{"compound": "gaseous GaI3", "method": "PBE0-D3(BJ)", "Ga-I distance (centre to ligand) [Å]": 2.462, "intrinsic atomic orbital charge on the central Ga [e]": 0.28, "Bader charge on the central Ga [e]": 1.08}
{"compound": "gaseous [GaI]2", "method": "PBE0-D3(BJ)", "Ga-I distance (centre to ligand) [Å]": 2.881, "intrinsic atomic orbital charge on the central Ga [e]": 0.18, "Bader charge on the central Ga [e]": 0.58, "distance between the two central atoms [Å]": 3.969}
{"compound": "protolytic elimination of CH4 from Ga(CH3)3 + HI to form Ga(CH3)2I in the gas phase", "method": "ωB97X-D3(BJ)", "Ga-I distance (new bond in the first product) [Å]": 2.49, "Ga-I Mayer bond order (new bond in the first product)": 1.03, "Hirshfeld charge on the Ga in the first product [e]": 0.47, "H-C distance (new bond in the second product) [Å]": 1.10, "H-C Mayer bond order (new bond in the second product)": 1.00}